| Compound | Space group | Method | Result |
|---|---|---|---|
| calcite-type InBO3 | R-3c | perturbation theory for the dielectric response (r2SCAN) | ε∞ (polaron model input) 3.42 |
| cubic ordered GaAs0.875P0.125 | F-43m, cubic | an optimally tuned hybrid (PBE-based) | SR exact-exchange weight from optimal tuning 27.1 %; mean-square spread of the Wannier orbital chosen for optimal tuning 3.64 Å² |
| monoclinic AlInS4Zn | P21/m, monoclinic | r2SCAN+rVV10 | calculated Eg 2.62 eV |
| monoclinic InO64Sc31 | Cm, monoclinic | DFT-r2SCAN | density 4.14 g/cm^3; energy relative to competing phases 81 meV/atom; cohesion energy 6.31 eV per atom |
| orthorhombic O7Sr2Ta2 | Cmcm, orthorhombic | DFT-r2SCAN | E_f -3.33 eV per atom |
| (10-11)-oriented trigonal Ag2PbSe2 surface | P-3m1, trigonal | band alignment in G0W0 (on r2SCAN's bands) | G0W0 ionization potential 5.54 eV; electron affinity χ of the lowest-energy surface from G_0W_0 4.65 eV |
| (1 1 1)-oriented tetragonal HfMo5Ta4 surface | P4/mmm, tetragonal | DFT-r2SCAN | vacuum work function 4.39 eV |
| (0 1 1)-oriented orthorhombic AlFeHo surface | Amm2, orthorhombic | DFT-r2SCAN | molecular CH4 adsorption energy (DFT, r2SCAN) -0.18 eV |